* interstitial O near the interface of amorphous Al2O3 on amorphous In3GaZn2O8, 0.3 Å into the amorphous Al2O3 from interface 1, bonded to 3 Al at charge 0, bonded to 3 Al + 1 In at charge -2: TASK (remark: one site in one model; a metastable level in HSE06; the defect moves or rebonds away from this site; its depth differs with its charge; the same calculation in HSE06 missed its lab check) thermodynamic charge-state transition energy (0/-1) measured from the valence band top of amorphous In3GaZn2O8 0.78 eV, thermodynamic charge-state transition energy (-1/-2) measured from the valence band top of amorphous In3GaZn2O8 0.40 eV